{"compound": "AgNbRb2S4 (010)", "space_group": "Fddd", "system": "10.1 Å thin film", "method": "r2SCAN", "electron affinity [eV]": 3.4}
{"compound": "wolframite-type magnesium molybdate", "system": "point defect Hf_Mo, 1-in-4 replacement", "method": "MS0", "net spin moment of the cell [μB]": 2, "largest spin moment on one atom [μB]": 0.646}
{"compound": "CuHfTi (110)", "space_group": "I4mm", "system": "8.6 Å thin film", "method": "HSE06", "density of states within about 0.2 eV of the Fermi level [states/eV per atom]": 0.864}
{"compound": "GaPdSc", "space_group": "P-6m2", "system": "neutral point defect Sc_Ga, 36-atom supercell, referenced to the pure elements", "method": "SevenNet-0 (machine-learned potential)", "formation energy [eV]": 0.8}
{"compound": "CuIn5Ni6", "space_group": "P-6m2", "system": "point defect Cd_In (site 2 of 4), 1-in-15 replacement", "method": "PBEsol", "density of states within about 0.4 eV of the Fermi level [states/eV per atom]": 0.606}
{"compound": "Ni12ReW2", "space_group": "I4/m", "method": "r2SCAN", "formation energy [eV/atom]": -0.1}
{"compound": "AuCa4N2Sn (010)", "space_group": "Amm2", "system": "7.0 Å thin film", "method": "optB88-vdW", "density of states within about 0.2 eV of the Fermi level [states/eV per atom]": 0.423}
{"compound": "C2La2O (010)", "space_group": "C2/c", "system": "4.3 Å thin film", "method": "HSE12s", "calculated band gap [eV]": 0.0}
{"compound": "InAsS3", "system": "sheet", "method": "PBEsol", "electron affinity [eV]": 4.7}
{"compound": "IO2", "space_group": "P21/c", "system": "neutral point defect Va_O (site 3 of 4), 24-atom supercell", "method": "r²SCAN+D3(BJ)", "mean outward shift of the defect site's first shell of neighbours [Å]": -0.088, "largest shift of a host atom [Å]": 0.391}
{"compound": "Pt3SSe7Sn", "space_group": "P3m1", "system": "neutral point defect Va_Pt (site 1 of 3), 36-atom supercell", "method": "r2SCAN", "density of states within about 0.4 eV of the Fermi level [states/eV per atom]": 0.185}
{"compound": "Sn3Te", "space_group": "P4/mmm", "method": "WC", "density of states within about 0.4 eV of the Fermi level [states/eV per atom]": 0.445}